Computed values

When Cu/Cu(111), single adatom at a B-type step with alternating Cu and W edge atoms is calculated with transition-state theory on PBEsol (remark: the same calculation in r2SCAN+rVV10 missed its lab check on barriers; the added element's arrangement is assumed; the prefactor is assumed, and may be tenfold off; only a scale, as the barrier is under 3 kT), the per-path rate constant for interlayer exchange down the step at 25 °C is 1.3e+12 s⁻¹, the per-path rate constant for interlayer exchange down the step at 100 °C is 1.4e+12 s⁻¹, the per-path rate constant for interlayer exchange down the step at 250 °C is 1.5e+12 s⁻¹ and the per-path rate constant for interlayer exchange down the step at 400 °C is 1.6e+12 s⁻¹.
When an Mo self-adatom at a close-packed step on Mo(110), Sb impurities filling alternate edge positions is calculated with transition-state theory on RPBE with r2SCAN+rVV10's prefactor (remark: the same calculation in r2SCAN+rVV10 missed its lab check on barriers; the adatom is metastable, as it's lower once it enters or rearranges the surface; the added element's arrangement is assumed; the prefactor is assumed, and may be tenfold off), the per-path rate constant for interlayer exchange down the step at 25 °C is 7e-10 s⁻¹, the per-path rate constant for interlayer exchange down the step at 100 °C is 1.4e-05 s⁻¹, the per-path rate constant for interlayer exchange down the step at 250 °C is 1.2 s⁻¹ and the per-path rate constant for interlayer exchange down the step at 400 °C is 630 s⁻¹.
When a single Rh adatom at an A step (with a square microfacet), with Sn in every second site of its edge, of Rh(111) is calculated with transition-state theory on RPBE with PBEsol's prefactor (remark: the same calculation in r2SCAN+rVV10 missed its lab check on barriers; the added element's arrangement is assumed; the prefactor is assumed, and may be tenfold off), the per-path rate constant for interlayer exchange down the step at 25 °C is 1.7e+09 s⁻¹, the per-path rate constant for interlayer exchange down the step at 100 °C is 7e+09 s⁻¹, the per-path rate constant for interlayer exchange down the step at 250 °C is 3.4e+10 s⁻¹ and the per-path rate constant for interlayer exchange down the step at 400 °C is 8.3e+10 s⁻¹.
When a single ruthenium adatom at the Ge-substituted A step (square microfacet) of Ru(0001), Ge in every third edge site is calculated with transition-state theory on r2SCAN+rVV10 with PBEsol's prefactor (remark: this method missed its lab check on barriers; the program warned about an electronic state; functionals disagree on its spin; the slab's magnetism may be an artefact; the added element's arrangement is assumed; the prefactor is assumed, and may be tenfold off), the per-path rate constant for interlayer exchange down the step at 25 °C is 3e+06 s⁻¹, the per-path rate constant for interlayer exchange down the step at 100 °C is 4.8e+07 s⁻¹, the per-path rate constant for interlayer exchange down the step at 250 °C is 1.2e+09 s⁻¹ and the per-path rate constant for interlayer exchange down the step at 400 °C is 6.9e+09 s⁻¹.
We ran transition-state theory on r2SCAN+rVV10 with RPBE's prefactor on a single Ti adatom at a type-A step edge (square microfacet) of Ni(111) (remark: this method missed its lab check on barriers; the prefactor is assumed, and may be tenfold off) and found that its per-path rate constant for interlayer exchange down the step at 25 °C is 1.1e+08 s⁻¹, its per-path rate constant for interlayer exchange down the step at 100 °C is 8.5e+08 s⁻¹, its per-path rate constant for interlayer exchange down the step at 250 °C is 8.7e+09 s⁻¹ and its per-path rate constant for interlayer exchange down the step at 400 °C is 3.2e+10 s⁻¹.
We ran transition-state theory on PBEsol with r2SCAN+rVV10's prefactor on a single Ir adatom at an A step (with a square microfacet), with Mg in every second site of its edge, of Ir(111) (remark: the same calculation in r2SCAN+rVV10 missed its lab check on barriers; the adatom is metastable, as it's lower once it enters or rearranges the surface; the added element's arrangement is assumed; the prefactor is assumed, and may be tenfold off) and found that its per-path rate constant for interlayer exchange down the step at 25 °C is 9.3e+07 s⁻¹, its per-path rate constant for interlayer exchange down the step at 100 °C is 7.3e+08 s⁻¹, its per-path rate constant for interlayer exchange down the step at 250 °C is 7.7e+09 s⁻¹ and its per-path rate constant for interlayer exchange down the step at 400 °C is 2.8e+10 s⁻¹.